DFT results

formula	symmetry	case	theory	unpaired electrons (charge +2)	unpaired electrons (charge +1)	unpaired electrons (charge 0)	unpaired electrons (charge -1)	unpaired electrons (charge -2)	unpaired electrons (charge -3)
silicon pyrophosphate	P63/m	Si vacancy defect (VSi)	r2SCAN with HSE06 band edges	2	1	0.00	1	0.00	1